crystal; symmetry; functional; result
AcBa2O6Ta; I4/m; HSE06 hybrid DFT; calculated Eg (direct) 5.27 eV
La2O2Sb; Ibam; DFT (PBE); average volume per atom 24 Å3/atom
Cs4BiZnCl3; P3m1; r2SCAN+rVV10; enthalpy of formation -1.7 eV atom⁻¹
CsH3; R3m; r2SCAN+rVV10; magnetic moment 0.0 μ_B/atom
Gd2O2Te; I4/mmm; r2SCAN+rVV10; "density 8.07 g/cm^3; formation energy ΔEcp relative to the most competing phases -161 meV atom⁻¹; atomisation energy per atom 6.60 eV atom⁻¹"
O3-NaO2V; -; r2SCAN meta-GGA; density 4.27 g/cm^3
Cr3GdGe2; P6/mmm; r2SCAN meta-GGA; magnetic moment 0.0 μ_B/atom
F6LuNaTl2; I4/m; DD-RSH-CAM with spin-orbit coupling; calculated band-gap energy 7.3 eV
Br2ClCsGe; Cm; r2SCAN+rVV10; enthalpy of formation -1.4 eV atom⁻¹
Ba2NSnSr; R-3m; r2SCAN+rVV10; "largest atom-resolved magnetic moment 0.48 μB; μ0M 0.00 T; magnitude of the spin polarisation of the Fermi-level density of states 0.0 %; ferromagnetic stabilization energy relative to the lowest competing magnetic order -4 meV per magnetic atom"
O4ScTa; Pnc2; r2SCAN meta-GGA; calculated band-gap energy 4.2 eV
AgCs3O; P6_3/mmc; r2SCAN meta-GGA; magnetic moment 0.0 μ_B/atom
F6Na2NiPd; Pc; r2SCAN+U; magnetic moment 0.0 μ_B/atom
Pt2ScSn2; P6_3/mmc; r2SCAN meta-GGA; "density 10.49 g/cm^3; atomisation energy per atom 5.23 eV atom⁻¹; electronic DOS g(EF) 0.532 per eV per atom"
cubic F3PbRb; -; r2SCAN meta-GGA; "density 5.26 g/cm^3; formation energy ΔEcp relative to the most competing phases 68 meV atom⁻¹; atomisation energy per atom 3.88 eV atom⁻¹"
rocksalt CoO; Fm-3m; r2SCAN linear response, mean field; mean-field T_N from linear-response exchange constants 490 K